DFT results

Crystal & Space group & Case & Functional & Remark & γ_surf [J/m2] \\
\hline
KNbO₂(01-12) & R3m & - & r²SCAN & may be polar & 1.08 \\
Hf3O & R-3c & (0001) surface & r²SCAN & - & 2.02 \\
MgSnBi₂(100) & I-42d & - & r2SCAN+rVV10 & - & 0.53 \\
AgHgVO₄(201) & Pnma & - & r²SCAN & - & 0.40 \\
tantalum hemicarbide(0001) & R-3m & - & r²SCAN & - & 2.52 \\
Th₅AgIn₂(411) & I4/mcm & - & r²SCAN & - & 1.04 \\
MgZnGe₂Te₅(01-14) & P3m1 & - & r2SCAN+rVV10 & - & 0.23 \\
BaAg₂O₄(211) & I4₁/a & - & r²SCAN & - & 1.09 \\
Ba₂RhPd(001) & Pmma & - & r²SCAN & - & 0.30 \\
chalcopyrite BeCN₂(100) & - & - & r2SCAN+rVV10 & - & 3.41 \\
BeGaSiN₃(130) & C222 & - & r²SCAN & may be polar & 2.80 \\
Mg₁₅HfBeSi₁₅As₂₄P₈(-122) & P1 & - & r²SCAN & - & 0.78 \\
CoNiB(111) & P4/mbm & - & r²SCAN & - & 2.71 \\
Na₄Pd₇Ga₆(111) & Im-3m & - & r²SCAN & - & 0.84 \\
Ir₅Si₄(210) & P2/m & - & r²SCAN & - & 1.79 \\
WPt₃(001) & I4/mmm & - & r²SCAN & - & 2.15 \\